Simulation summary

Crystal & Symmetry & Theory & Result \\
\hline
La$_{14}$ScMg & No. 123 & r2SCAN meta-GGA & mean Bader effective charge Q$_B$ of La 0.04 e; mean Bader effective charge Q$_B$ of Sc 0.11 e; mean Bader effective charge Q$_B$ of Mg -0.62 e \\
Tb2O3 & C2/m & r2SCAN meta-GGA & mean Bader effective charge Q$_B$ of Tb 2.15 e; mean Bader effective charge Q$_B$ of O -1.43 e \\
CsEuW2O8 & C2/c & r2SCAN meta-GGA & mean Bader effective charge Q$_B$ of Cs 0.88 e; mean Bader effective charge Q$_B$ of Eu 2.21 e; mean Bader effective charge Q$_B$ of W 3.07 e; mean Bader effective charge Q$_B$ of O -1.15 e \\
La3Cu2 & P4/mbm & r2SCAN meta-GGA & mean Bader effective charge Q$_B$ of La 0.83 e; mean Bader effective charge Q$_B$ of Cu -1.25 e \\
Ag$_2$Au$_6$Ga & No. 71 & r2SCAN meta-GGA & mean Bader effective charge Q$_B$ of Ag 0.25 e; mean Bader effective charge Q$_B$ of Au -0.23 e; mean Bader effective charge Q$_B$ of Ga 0.86 e \\
Na2PaSb2Se6 & C2/m & r²SCAN+rVV10 & mean Bader effective charge Q$_B$ of Na 0.86 e; mean Bader effective charge Q$_B$ of Pa 2.08 e; mean Bader effective charge Q$_B$ of Sb 1.08 e; mean Bader effective charge Q$_B$ of Se -0.99 e \\
FrCoPO4 & Pna21 & r²SCAN+U & mean Bader effective charge Q$_B$ of Fr 0.91 e; mean Bader effective charge Q$_B$ of Co 1.43 e; mean Bader effective charge Q$_B$ of P 3.88 e; mean Bader effective charge Q$_B$ of O -1.56 e \\
C$_{12}$H$_{22}$N$_4$ & No. 2 & r²SCAN+rVV10 & mean Bader effective charge Q$_B$ of C 0.27 e; mean Bader effective charge Q$_B$ of H 0.05 e; mean Bader effective charge Q$_B$ of N -1.10 e \\
Sr$_4$Ca$_2$Bi$_5$ & No. 72 & r²SCAN+rVV10 & mean Bader effective charge Q$_B$ of Sr 1.35 e; mean Bader effective charge Q$_B$ of Ca 1.34 e; mean Bader effective charge Q$_B$ of Bi -1.62 e \\
MgPd$_2$Zn$_5$ & No. 55 & r2SCAN meta-GGA & mean Bader effective charge Q$_B$ of Mg 1.59 e; mean Bader effective charge Q$_B$ of Pd -0.90 e; mean Bader effective charge Q$_B$ of Zn 0.04 e \\
monoclinic Cu2SiS3 & Cc & r2SCAN meta-GGA & mean Bader effective charge Q$_B$ of Cu 0.55 e; mean Bader effective charge Q$_B$ of Si 2.56 e; mean Bader effective charge Q$_B$ of S -1.22 e \\
Ag$_6$Zn & No. 166 & r2SCAN meta-GGA & mean Bader effective charge Q$_B$ of Ag -0.05 e; mean Bader effective charge Q$_B$ of Zn 0.32 e \\
Ba$_3$Zn$_3$Ga$_2$ & No. 63 & r2SCAN meta-GGA & mean Bader effective charge Q$_B$ of Ba 1.11 e; mean Bader effective charge Q$_B$ of Zn -0.61 e; mean Bader effective charge Q$_B$ of Ga -0.75 e \\
Pd8Ga2Al & Immm & r2SCAN meta-GGA & mean Bader effective charge Q$_B$ of Pd -0.39 e; mean Bader effective charge Q$_B$ of Ga 0.67 e; mean Bader effective charge Q$_B$ of Al 1.83 e \\
CaGa$_2$Al$_2$ & No. 129 & r2SCAN meta-GGA & mean Bader effective charge Q$_B$ of Ca 1.39 e; mean Bader effective charge Q$_B$ of Ga -1.78 e; mean Bader effective charge Q$_B$ of Al 1.09 e \\
Zr6CoPd2 & P-62m & r2SCAN meta-GGA & mean Bader effective charge Q$_B$ of Zr 0.97 e; mean Bader effective charge Q$_B$ of Co -2.01 e; mean Bader effective charge Q$_B$ of Pd -1.90 e \\